First-principles data

step Ru(acac)2(CO)2* → Ru(acac)(CO)2* + acac* on an Ru(0001) slab carrying 3.8 preadsorbed NH per nm², 1.59 nm² cell, acac: acetylacetonate | RPBE//rev-vdW-DF2 (remark: DFT didn't follow the whole path; the reactant is unbound in this method, so this means little) | transition-state energy relative to the adsorbed reactant 0.75 eV
detachment of the hexafluoroacetylacetonato ligand from Ir(hfac)(CO)2 to form Ir(CO)2 on Ir(100) (reactant and both products adsorbed), hfac: hexafluoroacetylacetonate | RPBE//rev-vdW-DF2 (remark: the barrier may be too low, as DFT didn't follow the whole path; it probably has a faster way to split) | transition-state energy relative to the adsorbed reactant 0.83 eV | transition-state energy referenced to the vapour-phase reactant -0.13 eV